First-principles data

r2SCAN+rVV10 gives a-Ga8Te56Se36 (remark: a learned potential made the glass) a mass density ρm of 5.258 g/cm3, an elastic modulus of 18.1 GPa, a mean coordination number (MCN) of 2.36, an average bond length d_avg of 2.634 angstrom and an energy of formation ΔEf of -0.0254 eV per atom.
r2SCAN+rVV10 gives amorphous 66.7ZnO–11.1Ga2O3–22.2WO3 (mol%) (remark: a learned potential made the glass) a mass density ρm of 5.998 g/cm3, an elastic modulus of 79.5 GPa, a mean cation coordination number of 4.60, an average bond length d_avg of 1.942 angstrom and an energy of formation ΔEf of -1.87 eV per atom.
r2SCAN predicts that Co59B21W14Ta6 amorphous alloy (remark: a learned potential made the glass) has a mass density ρm of 11.37 g/cm3, a mean coordination number (MCN) of 11.8, an average bond length d_avg of 2.470 angstrom and an energy of formation ΔEf of 0.0577 eV per atom.
r2SCAN+rVV10 predicts that amorphous 74.3HfO2–20.9ZrO2–4.7Y2O3 (mol%) (remark: a learned potential made the glass) has a mass density ρm of 8.219 g/cm3, an elastic modulus of 137 GPa, a mean cation coordination number of 6.44, an average bond length d_avg of 2.131 angstrom and an energy of formation ΔEf of -3.72 eV per atom.
r2SCAN+rVV10 predicts that amorphous 26.8B2O3–18.1Na2O–31.9SiO2–23.2GeO2 (mol%) (remark: a learned potential made the glass) has a mass density ρm of 2.599 g/cm3, an elastic modulus of 43.0 GPa, a mean cation coordination number of 4.11, an average bond length d_avg of 1.846 angstrom and an energy of formation ΔEf of -2.42 eV per atom.
r2SCAN gives amorphous Ni60P20W20 (remark: a learned potential made the glass) a mass density ρm of 10.93 g/cm3, a mean coordination number (MCN) of 11.8, an average bond length d_avg of 2.543 angstrom and an energy of formation ΔEf of -0.168 eV per atom.
r2SCAN+rVV10 predicts that a-Ga12Ge7Te43S38 (remark: a learned potential made the glass) has a mass density ρm of 4.467 g/cm3, an elastic modulus of 23.0 GPa, a mean coordination number (MCN) of 2.56, an average bond length d_avg of 2.471 angstrom and an energy of formation ΔEf of -0.205 eV per atom.
r2SCAN+rVV10 predicts that a-Si19Te50S31 (remark: a learned potential made the glass) has a mass density ρm of 3.994 g/cm3, an elastic modulus of 16.8 GPa, a mean coordination number (MCN) of 2.43, an average bond length d_avg of 2.432 angstrom and an energy of formation ΔEf of -0.238 eV per atom.